crystal & space group & theory & remark & volume [Å³/atom] \\
\hline
B5PAsSb3 & R3m & SevenNet-0 (machine-learned potential) & - & 16.3 \\
Cd4RhCu & I422, #97 & HSE06 & doubtful & 20.9 \\
Sb3GaN4 & P3m1, #156 & MACE-MPA-0 (machine-learned potential) & - & 16.2 \\
HfSeS4 & P-1 & HSE06+D3(BJ) & - & 20.8 \\